First-principles data

ωB97M-V/SMD//B3LYP-D4 run on the aqueous cleavage of the Si-Si bond of SiF3-SiH3 (a cluster model of silicon) by F⁻, 3 further explicit waters, etchant at 1 mol/L, associative path (remark: this method missed its lab check; the change with temperature is unreliable) finished: ΔG‡(80 °C, largest rise from reactants or any earlier minimum) = 75.7 kJ/mol, log10 k (Eyring, per bond, k in s⁻¹, 80 °C, 1 M etchant) = 1.7
ωB97M-V/SMD//B3LYP-D4 run on the aqueous oxidation of the Si-Si bond of Si(OH)3-SiH3 (a cluster model of silicon) by H2O2 with HF, 3 further explicit waters, etchant at 1 mol/L, its parts already together, multistep oxidation (remark: this method missed its lab check; the change with temperature is unreliable) finished: ΔG‡(80 °C, largest rise from reactants or any earlier minimum) = 109.5 kJ/mol, log₁₀(k_TST/s⁻¹) per bond (80 °C, [preassociated etchant] = 1 M) = -3.3
ωB97M-V/SMD//B3LYP-D4 run on H3O⁺-assisted hydrolysis of Si(OSiH3)3–OH (a cluster mimicking SiO2) at the Si–O bond in water, 3 further explicit waters, etchant at 1 mol/L, associative path (remark: this method missed its lab check; the change with temperature is unreliable; probably too high, as the hydronium must stay beside the bond) finished: ΔG‡(80 °C, largest rise from reactants or any earlier minimum) = 87.9 kJ/mol, log10 k (Eyring, per bond, k in s⁻¹, 80 °C, 1 M etchant) = -0.1, ΔG‡(160 °C, largest rise from reactants or any earlier minimum) = 102.9 kJ/mol, log10 k (Eyring, per bond, k in s⁻¹, 160 °C, 1 M etchant) = 0.5
ωB97M-V/SMD//B3LYP-D4 run on the aqueous cleavage of the Si-N bond of Si(OH)3-N(CH3)2 (a cluster model of SiCN) by water, 3 further explicit waters, in pure water, associative path (remark: this method missed its lab check; the change with temperature is unreliable; ωB97M-V's Si-N barriers are far below those from measured etch rates) finished: ΔG‡(80 °C, largest rise from reactants or any earlier minimum) = 59.5 kJ/mol, log10 of the Eyring rate constant per bond (s⁻¹) in pure water at 80 °C = 4.1, ΔG‡(160 °C, largest rise from reactants or any earlier minimum) = 75.0 kJ/mol, log10 of the Eyring rate constant per bond (s⁻¹) in pure water at 160 °C = 3.9
ωB97M-V/SMD//B3LYP-D4 run on aqueous cleavage of the Si-O bond of Si(CH2SiH3)(OH)2-OSiH3 (a cluster model of a low-k film or a silane's monolayer) by HF2⁻, 3 further explicit waters, etchant at 1 mol/L, associative path (remark: this method missed its lab check; the change with temperature is unreliable; a lower path may exist) finished: ΔG‡(80 °C, largest rise from reactants or any earlier minimum) = 89.6 kJ/mol, log10 k (Eyring, per bond, k in s⁻¹, 80 °C, 1 M etchant) = -0.4
ωB97M-V/SMD//B3LYP-D4 run on the aqueous cleavage of the In-N bond of In(OH)F(H2O)-NHIn(OH)2(H2O) (a cluster model of InN) by OH⁻, 3 further explicit waters, etchant at 1 mol/L, hydrolysis (remark: this method missed its lab check; the change with temperature is unreliable; the metal has fewer neighbors than in many solids, so may react far more easily than its film; the metal may hold too few waters; ωB97M-V's barriers on metals are below measured ones; forms with a further bridge, which can be much lower, were left out) finished: ΔG‡(80 °C, largest rise from reactants or any earlier minimum) = 60.8 kJ/mol, log10 k (Eyring, per bond, k in s⁻¹, 80 °C, 1 M etchant) = 3.9
ωB97M-V/SMD//B3LYP-D4 run on aqueous cleavage of the Ge-Si bond of Ge(OSiH3)(SiH3)2-SiH3 (a cluster model of SiGe under its native oxide) by F⁻, 3 further explicit waters, etchant at 1 mol/L, associative path (remark: this method missed its lab check; the change with temperature is unreliable; ωB97M-V's barriers for Ge and SiGe are far above those from measured etch rates) finished: ΔG‡(80 °C, largest rise from reactants or any earlier minimum) = 155.9 kJ/mol, log10 k (Eyring, per bond, k in s⁻¹, 80 °C, 1 M etchant) = -10.2
ωB97M-V/SMD//B3LYP-D4 run on Si-Si bond scission by HF2⁻(aq) at the SiH2-SiH2 unit of cyclo-SiH2(SiH2)3 (a molecular model of a-Si), 3 further explicit waters, etchant at 1 mol/L, associative path (remark: this method missed its lab check; the change with temperature is unreliable) finished: ΔG‡(80 °C, largest rise from reactants or any earlier minimum) = 65.1 kJ/mol, log10 k (Eyring, per bond, k in s⁻¹, 80 °C, 1 M etchant) = 3.2
ωB97M-V/SMD//B3LYP-D4 run on aqueous Zr(OH)3-OZr(OH)3 + HCl reaction (Zr–O cleavage, ZrO2 cluster model), 3 further explicit waters, etchant at 1 mol/L, its parts already together, a path on which the metal first binds the new group (remark: this method missed its lab check; the change with temperature is unreliable; the metal has fewer neighbors than in many solids, so may react far more easily than its film; the metal may hold too few waters; ωB97M-V's barriers on metals are below measured ones; forms with a further bridge, which can be much lower, were left out) finished: ΔG‡(80 °C, largest rise from reactants or any earlier minimum) = 51.2 kJ/mol, log₁₀(k_TST/s⁻¹) per bond (80 °C, [preassociated etchant] = 1 M) = 5.3
ωB97M-V/SMD//B3LYP-D4 run on the aqueous cleavage of the Hf-O bond of Hf(OH)3-OTi(OH)3 (a cluster model of doped or mixed HfO2) by OH⁻, 3 further explicit waters, etchant at 1 mol/L, hydrolysis (remark: this method missed its lab check; the change with temperature is unreliable; the metal has fewer neighbors than in many solids, so may react far more easily than its film; the metal may hold too few waters; ωB97M-V's barriers on metals are below measured ones; forms with a further bridge, which can be much lower, were left out) finished: ΔG‡(80 °C, largest rise from reactants or any earlier minimum) = 71.4 kJ/mol, log10 k (Eyring, per bond, k in s⁻¹, 80 °C, 1 M etchant) = 2.3
ωB97M-V/SMD//B3LYP-D4 run on the aqueous cleavage of the Y-O bond of Y(OH)F(H2O)-OY(OH)2(H2O) (a cluster model of Y2O3) by HF2⁻, 3 further explicit waters, etchant at 1 mol/L, a path on which the metal first binds the new group (remark: this method missed its lab check; the change with temperature is unreliable; rough, as its top isn't a saddle; the metal has fewer neighbors than in many solids, so may react far more easily than its film; the metal may hold too few waters; ωB97M-V's barriers on metals are below measured ones; forms with a further bridge, which can be much lower, were left out) finished: ΔG‡(80 °C, largest rise from reactants or any earlier minimum) = 46.7 kJ/mol, log10 k (Eyring, per bond, k in s⁻¹, 80 °C, 1 M etchant) = 6.0
ωB97M-V/SMD//B3LYP-D4 run on H3PO4-mediated Si–O cleavage of Si(OH)3-OGe(OH)3 in water (cluster model for the oxide of SiGe), 3 further explicit waters, etchant at 1 mol/L, associative path (remark: this method missed its lab check; the change with temperature is unreliable) finished: ΔG‡(80 °C, largest rise from reactants or any earlier minimum) = 75.5 kJ/mol, log10 k (Eyring, per bond, k in s⁻¹, 80 °C, 1 M etchant) = 1.7, ΔG‡(160 °C, largest rise from reactants or any earlier minimum) = 95.8 kJ/mol, log10 k (Eyring, per bond, k in s⁻¹, 160 °C, 1 M etchant) = 1.4
ωB97M-V/SMD//B3LYP-D4 run on aqueous Si(OH)2F-OSiH3 + H2PO4⁻ reaction (Si–O cleavage, SiO2 cluster model), 3 further explicit waters, etchant at 1 mol/L, associative path (remark: this method missed its lab check; the change with temperature is unreliable) finished: ΔG‡(80 °C, largest rise from reactants or any earlier minimum) = 55.6 kJ/mol, log10 k (Eyring, per bond, k in s⁻¹, 80 °C, 1 M etchant) = 4.6, ΔG‡(160 °C, largest rise from reactants or any earlier minimum) = 71.7 kJ/mol, log10 k (Eyring, per bond, k in s⁻¹, 160 °C, 1 M etchant) = 4.3
ωB97M-V/SMD//B3LYP-D4 run on splitting of the Ge–H bond in GeH2(GeH3)–H (a cluster mimicking Ge) on reaction with HF under aqueous conditions, 3 further explicit waters, etchant at 1 mol/L, direct path with no adduct (remark: this method missed its lab check; the change with temperature is unreliable; ωB97M-V's barriers for Ge and SiGe are far above those from measured etch rates) finished: ΔG‡(80 °C, largest rise from reactants or any earlier minimum) = 154.5 kJ/mol, log10 k (Eyring, per bond, k in s⁻¹, 80 °C, 1 M etchant) = -10.0
ωB97M-V/SMD//B3LYP-D4 run on aqueous GeCl(OH)2-OGeH3 + H3PO4 reaction (Ge–O cleavage, GeO2 cluster model), 3 further explicit waters, etchant at 1 mol/L, associative path (remark: this method missed its lab check; the change with temperature is unreliable; rough, as its top isn't a saddle) finished: ΔG‡(80 °C, largest rise from reactants or any earlier minimum) = 55.4 kJ/mol, log10 k (Eyring, per bond, k in s⁻¹, 80 °C, 1 M etchant) = 4.7, ΔG‡(160 °C, largest rise from reactants or any earlier minimum) = 74.2 kJ/mol, log10 k (Eyring, per bond, k in s⁻¹, 160 °C, 1 M etchant) = 4.0
ωB97M-V/SMD//B3LYP-D4 run on aqueous-phase silicon–oxygen bond cleavage by F⁻ in hydrogen silsesquioxane modeled as the SiH2(OSiH3)–OSiH3 cluster, 3 further explicit waters, etchant at 1 mol/L, associative path (remark: this method missed its lab check; the change with temperature is unreliable; rough, as its top isn't a saddle) finished: ΔG‡(80 °C, largest rise from reactants or any earlier minimum) = 127.6 kJ/mol, log10 k (Eyring, per bond, k in s⁻¹, 80 °C, 1 M etchant) = -6.0